Calculated properties

At the rev-vdW-DF2 level, the reaction of adsorbed Ta(CH3)3Cl2 with adsorbed H to form adsorbed Ta(CH3)2Cl2 and adsorbed CH4 on the Si-terminated (10-12) facet of TaSi2 shows a Ta-C distance in the transition state (breaking bond) of 2.49 Å, a C-H distance in the transition state (forming bond) of 1.61 Å, a magnitude of the transition state's imaginary frequency (rigid slab) of 854 cm-1, a net Bader charge on the adsorbate in the transition state of -0.96 e and a zero-point correction to the forward barrier of -0.03 eV.
According to rev-vdW-DF2, the reaction Ta(C2H4)I4* → TaI4* + C2H4* on Al-terminated Al3Ta(110) has a Ta-C distance in the transition state (breaking bond) of 3.39 Å, a magnitude of the transition state's imaginary frequency (rigid slab) of 30 cm-1, a net Bader charge on the adsorbate in the transition state of -2.63 e and a zero-point correction to the forward barrier of -0.02 eV.